crystal & functional & remark & ΔE$_{rxn}$ (species adsorbed separately) [eV] \\
\hline
elementary step cyclo[CH$_2$CH$_2$CH$_2$CH$_2$CH$_2$]* → cyclo[CH$_2$CH$_2$CH$_2$CH$_2$CH]* + H* on the Ru(0001) surface & RPBE//rev-vdW-DF2 & not checked against measurements & 0.31 \\
dissociation of adsorbed CH$_3$Cl into adsorbed CH$_3$ and Cl on Mo(110) & r2SCAN+rVV10//rev-vdW-DF2 & not checked against measurements & -2.74 \\